Within DFT-r2SCAN, ordered Hf1.5Ti1.5MoGa2 (C2/m) is found to have a heat of formation of -0.4 eV per atom. Within DFT-PBEsol, Ti4Mo (I4/m) is found to have a heat of formation of 0.0 eV per atom.